Calculated properties

HSE06 ΔSCF on r²SCAN+rVV10 geometries predicts that an N atom (in a molecule with no bond to the surface; bonded to 2 C and Sn; one of 3 alike) of intact adsorbed Sn(NMe2)4 on α-cristobalite SiO<sub>2</sub>(101) surface with 2.4 OSi(CH3)3 and 2.4 OH groups per nm² (adsorbed at an areal density of 0.61/nm²) (remark: not checked against measurements; one of several forms of this termination; at best metastable, as a reacted form is lower) has a N 1s core-level shift relative to N bonded to 2 C and Sn in gas-phase Sn(NMe2)4 of -0.53 eV.

r²SCAN+rVV10 predicts that a neutral In atom on Si's site in (001)-oriented silicon with a chemisorbed hydrogen adlayer (2×1 reconstruction) (slab area 2.36 nm² per cell) has a Hirshfeld charge of the In atom (in the top atomic layer) of 0.18 e, a Hirshfeld charge of the In atom (in the second atomic layer) of 0.12 e, a Hirshfeld charge of the In atom (in the third atomic layer (between the dimer rows)) of 0.10 e, a Hirshfeld charge of the In atom (in the third atomic layer (under a dimer row)) of 0.10 e, a Hirshfeld charge of the In atom (in the fourth atomic layer (between the dimer rows)) of 0.09 e and a Hirshfeld charge of the In atom (in the fourth atomic layer (under a dimer row)) of 0.09 e.

LDA + Kubo-Greenwood on PBEsol geometries gives randomly placed Ag atoms on Ru sites in Ru (P63/mmc) (6.2 per 100 lattice sites, atoms at rest, averaged over directions) a ρ<sub>0</sub> of 24.7 micro-ohm cm and a concentration-normalised residual resistivity of the defects of 4.0 μΩ cm per % of sites.

ωB97M-V/SMD//B3LYP-D4 gives the first intermediate in the aqueous cleavage of the Mo-O bond of MoO2(OH)-OMoO2OH (a cluster model of MoO3) by HF2⁻ (2 further explicit waters, etchant at 1 mol/L, a path on which the metal first binds the new group; at this point: with the bond whole and a new group other than water on the metal) a Mo(central)–O(leaving) Wiberg index of 0.71, an intrinsic atomic orbital partial charge on the central molybdenum atom of 1.92 e, a leaving O atom charge (IAO) of -0.82 e and a Wiberg bond order (WBO) of the new molybdenum–fluorine bond of 0.55.